{"formula": "[VO(C2HO4)(C2H2O4)(OH)(H2O)2]+ (solvent: water)", "case": "distorted octahedral, singlet, ligand bound by 2 carboxyl O, protonated at carboxyl O ×3; ligand, in any protonation state: oxalate", "xc": "ωB97M-V/SMD//B3LYP-D4 with no outer waters", "intrinsic atomic orbital charge on V [e]": 1.50, "intrinsic atomic orbital charge on the C2HO4 ligand [e]": -0.52, "intrinsic atomic orbital charge on the C2H2O4 ligand [e]": 0.16, "intrinsic atomic orbital charge on the hydroxide ligand [e]": -0.20, "intrinsic atomic orbital charge on the oxo ligand [e]": -0.31, "mean intrinsic atomic orbital charge per water ligand [e]": 0.19}